We ran r²SCAN on Al₂BeO₄ in Pnma and found that its magnetic moment is 0.00 Bohr magnetons per atom.

When SZn in P4₂/mnm is calculated with r²SCAN, the magnetic moment is 0.00 Bohr magnetons per atom.

We ran r²SCAN on NTi₃ in R3̄m and found that its magnetic moment is 0.00 Bohr magnetons per atom.

We ran r²SCAN on MoNiP in P6̄2m and found that its magnetic moment is 0.00 Bohr magnetons per atom.

When Ba₄BrN₂ in R3̄m is calculated with r2SCAN+rVV10, the magnetic moment is 0.00 Bohr magnetons per atom.

When B₂Fe₃Mn₂ in I4₁/amd is calculated with r²SCAN, the magnetic moment is 1.69 Bohr magnetons per atom.

When B2 AlNi is calculated with r²SCAN, the magnetic moment is 0.00 Bohr magnetons per atom.

We ran r²SCAN on Mn2Fe3Si in P4/nmm and found that its magnetic moment is 1.11 Bohr magnetons per atom.

We ran r²SCAN on D022 Al₃Ta and found that its magnetic moment is 0.00 Bohr magnetons per atom.

We ran r²SCAN on Hf5ZrTi3 in P63/mcm and found that its magnetic moment is 0.00 Bohr magnetons per atom.

When VCo3 in Pm-3m is calculated with r²SCAN, the magnetic moment is 0.46 Bohr magnetons per atom.

When TaWC2 in P-6m2 is calculated with r²SCAN (remark: the magnetic order is undecided), the magnetic moment is 0.10 Bohr magnetons per atom.

When Ti2Ni3Si in P63/mmc is calculated with r²SCAN, the magnetic moment is 0.27 Bohr magnetons per atom.

When CGeNTa₂Ti in P6₃mc is calculated with r²SCAN, the magnetic moment is 0.00 Bohr magnetons per atom.

We ran PBEsol on L12 AlTi₃ in Pm3̄m and found that its magnetic moment is 0.00 Bohr magnetons per atom.

We ran PBEsol on Mg2IrB2 in P4/mbm and found that its magnetic moment is 0.00 Bohr magnetons per atom.

When Zr2OsZn in Fm-3m is calculated with r²SCAN, the magnetic moment is 0.00 Bohr magnetons per atom.

We ran r²SCAN on Bi₂Ca₄O₉ in P3̄c1 and found that its magnetic moment is 0.00 Bohr magnetons per atom.

When Be₂CoNi₂Pa in Cmmm is calculated with r²SCAN, the magnetic moment is 0.00 Bohr magnetons per atom.

When HfN in P-6m2 is calculated with r²SCAN, the magnetic moment is 0.00 Bohr magnetons per atom.

When N₃NiTa₂ in P6₃/mcm is calculated with r²SCAN (remark: the magnetic order is undecided), the magnetic moment is 0.33 Bohr magnetons per atom.

We ran r²SCAN on B₆GaTa₂Zr₂ in R3̄m and found that its magnetic moment is 0.00 Bohr magnetons per atom.

When Al₄Ho₃Pt₂ in P6̄2m is calculated with PBEsol (remark: 4f moments left out), the magnetic moment is 0.00 Bohr magnetons per atom.

We ran r²SCAN on DyRu₂Si₂ in I4/mmm (remark: 4f moments left out) and found that its magnetic moment is 0.00 Bohr magnetons per atom.